* Rb4CaPu3O8 (space group R-3m): r2SCAN+U heat of formation -2.73 eV atom⁻¹
* YNi2Si2 (space group I4/mmm): r²SCAN volume-normalized absorption cross section of a small nanosphere in water (400–700 nm) 22 μm²/μm³, volume-normalized absorption cross section of a small nanosphere in water (700–1350 nm) 7.2 μm²/μm³